Computed values

When SrTeF<sub>6</sub> (space group Fdd2, #43) is calculated with r2SCAN, the density is 4.40 g/cm³ and the cohesive energy is 4.17 eV/atom.
We ran r²SCAN+rVV10 on Cu<sub>2</sub>Se<sub>3</sub> (space group Pnma, #62) and found that its density is 6.12 g/cm³, its energy above competing phases is 97 meV/atom, its cohesive energy is 3.34 eV/atom and its states at Fermi level is 0.65 per eV per atom.
When KAl<sub>2</sub>IrO<sub>6</sub> (space group P312, #149) is calculated with r²SCAN+rVV10, the formation energy is -2.20 eV per atom.
We ran r2SCAN on FePd<sub>2</sub>Te<sub>2</sub> (space group P2<sub>1</sub>/m, #11) and found that its largest atomic moment is 3.06 μB, its magnetisation is 0.35 T, its size of the spin polarisation at Fermi level is 0.00 % and its lead of parallel spins over the best other order is 8 meV per magnetic atom.
We ran r2SCAN on Fe2VAl (space group Fm-3m) and found that its shear modulus is 164 GPa and its Young's modulus is 400 GPa.
When alpha-lithium aluminate is calculated with HSE06, the theoretical band gap is 8.42 eV.
We ran r2SCAN on the (20-1) surface of LaYO3 (space group Cm) and found that its surface energy is 0.81 J/m².
When the (001) surface of MnGeTe<sub>3</sub> (space group C2/m, #12) is calculated with r2SCAN, the surface energy is 0.05 J/m².
We ran PBEsol on Nb<sub>33</sub>B<sub>6</sub>N<sub>14</sub> (space group P321, #150) and found that its theoretical band gap is 0.00 eV.
When Cr2IrSe5 (space group Pm) is calculated with r²SCAN+rVV10, the density is 7.19 g/cm³, the energy above competing phases is 78 meV/atom, the cohesive energy is 4.17 eV/atom and the states at Fermi level is 0.23 per eV per atom.
When MgAlGeN<sub>3</sub> (space group Cc, #9) is calculated with r2SCAN, the net magnetic moment is 0.00 μB per atom.
When Eu2Co4GeP3 (space group P4mm) is calculated with r2SCAN, the density is 7.63 g/cm³, the energy above competing phases is 3 meV/atom, the cohesive energy is 4.52 eV/atom and the states at Fermi level is 0.66 per eV per atom.
When Cs5Rb19Te12 (space group P-62m) is calculated with PBEsol, the volume is 47.8 Å³ per atom.
We ran r²SCAN+U on LiCoBr<sub>2</sub>F (space group P-1, #2) and found that its formation energy is -1.59 eV per atom.
We ran r2SCAN on YFe<sub>2</sub>SiC (space group Cmcm, #63) and found that its volume is 13.6 Å³ per atom.
We ran r²SCAN+rVV10 on ordered Hf<sub>0.5</sub>Zr<sub>0.5</sub>Se (space group Pmma, #51) and found that its net magnetic moment is 0.00 μB per atom.
We ran a learned potential, on a structure that the potential relaxed and DFT didn't on IrO3H3 (space group P212121) and found that its volume by a learned potential, on a structure that it relaxed and DFT didn't is 7.44 Å³ per atom, its formation energy by a learned potential, on a structure that it relaxed and DFT didn't is -0.964 eV per atom and its energy above rivals by a learned potential, on a structure that it relaxed and DFT didn't is 38 meV per atom.
When YB3O6 (space group C2) is calculated with r²SCAN+rVV10, the density is 3.25 g/cm³, the energy above competing phases is 58 meV/atom and the cohesive energy is 6.99 eV/atom.
We ran r²SCAN+U on Bi2Fe4O9 (space group Pbam) and found that its shear modulus is 45 GPa and its Young's modulus is 116 GPa.
When Pt2CuGe (space group I4/mmm) is calculated with r2SCAN, the theoretical band gap is 0.00 eV.
When zinc-blende indium nitride is calculated with r²SCAN+rVV10, the theoretical band gap is 0.00 eV. Measurements on it find a band gap of 0.61 eV (zincblende, direct).
When In<sub>5</sub>Si<sub>2</sub> (space group R-3m, #166) is calculated with r2SCAN, the formation energy is 0.07 eV per atom.
We ran r²SCAN+rVV10 on Cr<sub>2</sub>WSe<sub>5</sub> (space group P-3, #147) and found that its formation energy is -0.72 eV per atom.
When Fe<sub>2</sub>CoNi (space group P4/mmm, #123) is calculated with r²SCAN with spin-orbit coupling in second variation, the orbital moment of the most magnetic atom in r2SCAN is 0.047 μB.